Computed values

DFT (LDA) gives Co2 Lu1 Sb2 V1 (R3m) a formation energy of -0.55 eV per atom. DFT-r2SCAN predicts that LiBiSe2 (I41/amd) has a formation energy of -0.79 eV per atom. r2SCAN+U gives Er2Cr4O15 (P-3) a formation energy of -2.23 eV per atom. r2SCAN0 predicts that B1 Cs1 O4 Si1 (Pnma) has a formation energy of -2.77 eV per atom. DFT-r2SCAN gives Ni2 Rh3 Ru3 Sc8 (Pm-3m) a formation energy of -0.77 eV per atom. DFT-r2SCAN gives BaSr2UO6 (Pc) a formation energy of -3.34 eV per atom. DFT-r2SCAN predicts that Pd1 Sr1 Tl2 (Cmcm) has a formation energy of -0.49 eV per atom. DFT-HSE06 predicts that K2NiF4-type calcium orthogermanate has a formation energy of -2.52 eV per atom. r2SCAN+rVV10 predicts that TlMgCl3 (Pnma) has a formation energy of -1.85 eV per atom. rev-vdW-DF2 gives GeAsF7 (R3m) a formation energy of -2.28 eV per atom. DFT-r2SCAN gives Ca2 Lu1 O5 Tl1 (C2/m) a formation energy of -2.70 eV per atom. HSEsol gives cesium hexachlorogermanate (Fm-3m) a formation energy of -1.56 eV per atom. Experiment gives it a formation enthalpy of -1451 kJ/mol (single crystal, 298 K).